Computed values

| Compound | Symmetry | Theory | Cell volume per atom [Å^3/atom] |
|---|---|---|---|
| FeCo7 | P-6m2, #187 | r2SCAN meta-GGA | 10.8 |